When Co₃Ge₂ (R3̄m, No. 166) is calculated with BLYP, the density of states within about 0.2 eV of the Fermi level is 1.045 states/eV per atom, the spin polarisation near the Fermi level is -39.33 % and the largest spin moment on one atom is 0.291 μB. When Ti₅Cr (Cmmm, No. 65) is calculated with DFT-PBEsol, the density of states within about 0.2 eV of the Fermi level is 1.297 states/eV per atom. When Ti₂Ta₅ (R3̄m, No. 166) is calculated with DFT (LDA), the density of states within about 0.2 eV of the Fermi level is 1.685 states/eV per atom. When FeNiS (P3̄m1, No. 164) is calculated with rev-vdW-DF2, the density of states within about 0.2 eV of the Fermi level is 0.808 states/eV per atom.